Calculated properties

With r²SCAN, we obtain for Be3 Ni2 Ti1 (P6/mmm) an average volume per atom of 10.3 Å^3/atom. Calculations on Mn1 Re1 Si1 (Pnma) with r²SCAN yield a calculated VBM–CBM gap of 0.00 eV.